{"formula": "O + Ga(CH3)3 → OH + Ga(CH2)(CH3)2 (abstraction, gas phase)", "xc": "ωB97X-D3(BJ)", "Hirshfeld partial charge on the Ga atom of the first product [e]": 0.49, "r(O–H) for the bond formed in the second product [Å]": 0.98, "Mayer bond order (MBO) of the newly formed O–H bond in the second product": 0.99, "O Hirshfeld charge (product 2) [e]": -0.17}